Ba₂In₃GaAl₄ (P4̄m2, #115) by r2SCAN => colour CIELAB (L*) 82, colour CIELAB (a*) -1, colour CIELAB (b*) -3, colour CIELAB (C*) 3
La₂SnSi₂ (P4/mbm, #127) by r2SCAN => nearest neighbours (Si–Si) 2.37 Å, nearest neighbours (Sn–Si) 3.06 Å, nearest neighbours (La–Si) 3.16 Å
LaHfCuAs₃ (P2₁/m, #11) by r2SCAN => states at the Fermi level per eV per atom of its element (La 5d) 0.22, states at the Fermi level per eV per atom of its element (La 4f) 0.079, states at the Fermi level per eV per atom of its element (Hf 5d) 0.24, states at the Fermi level per eV per atom of its element (Cu 3d) 0.27, states at the Fermi level per eV per atom of its element (As 4s) 0.007, states at the Fermi level per eV per atom of its element (As 4p) 0.45
Mg₅Rh₄Zn (P4/mmm, #123) by r2SCAN => volume 15 Å³/atom
Sn₄SbTe₂Se (P2/m, #10) by r2SCAN+rVV10 => states at the Fermi level 0.42 per eV per atom
SrNiZn₁₁ (C2/m, #12) by r2SCAN => plasma frequency 5.21 eV, rms Fermi velocity 6.52 ×10⁵ m/s, resistivity times mean free path 12.8 ×10⁻¹⁶ Ω m², lowest plasma frequency 4.70 eV, highest plasma frequency 5.91 eV, resistivity times mean free path along best axis 10.8 ×10⁻¹⁶ Ω m²
CsCuZnF6 (P312) by HSE06 => calculated least direct gap 3.78 eV
Mn₂TeI₈ (C2/m, #12) by r2SCAN+U+rVV10 => volume 40 Å³/atom